{"compound": "bixbyite indium(III) oxide", "system": "complex of Ti incorporated on the In sublattice and N incorporated on the O sublattice, charge +3, spin 1/2, on the In site with 6 O at a mean 2.19 Å, about C1 symmetry, nucleus: In with 5 O at 2.12 to 2.17 Å and 1 N at 2.52 Å, 2.52 Å from the atom with the most spin", "method": "DD-PBE0 on HSE06 geometries", "remark": "the isotropic part lacks core polarization", "Fermi contact hyperfine parameter a of ¹¹⁵In [MHz]": -21.6, "axial hyperfine parameter b for indium-115 (with A∥ = a + 2b) [MHz]": 7.60}
{"compound": "zinc-blende InP", "space_group": "F-43m", "system": "In on P's site, charge 0, spin 1, about C3v symmetry, nucleus: In with 3 P at 2.53 to 2.56 Å and 1 In at 2.79 Å, 2.79 Å from the atom with the most spin, mean of 3 alike", "method": "PBEsol on HSE06 geometries", "remark": "the isotropic part lacks core polarization", "Fermi contact hyperfine parameter a of ¹¹⁵In [MHz]": 267, "axial hyperfine parameter b for indium-115 (with A∥ = a + 2b) [MHz]": 40.0}
{"compound": "InGaZnO4", "space_group": "P2/m", "system": "Mg on Zn's site next to W on In's site, Ga and Zn ordered in rows, charge +1, spin 1, on the In site with 6 O at a mean 2.19 Å, about C1 symmetry, nucleus: In with 6 O at 2.15 to 2.23 Å, 3.32 Å from the atom with the most spin", "method": "DD-PBE0 on HSE06 geometries", "remark": "sensitive to the k-mesh; the isotropic part lacks core polarization", "Fermi contact hyperfine parameter a of ¹¹⁵In [MHz]": 238, "axial hyperfine parameter b for indium-115 (with A∥ = a + 2b) [MHz]": 2.64}